Calculated properties

formula & space group & method & result \\
\hline
Nb₂VO₆ & No. 136 & r2SCAN+U & Curie-Weiss temperature θ_CW -43 K \\
Ba5Sb2AsO & Cmc21 & r2SCAN+rVV10 & hole effective mass along the c axis 0.53 m0; effective hole mass parallel to a 3.1 m0; m*_h,b 7.0 m0 \\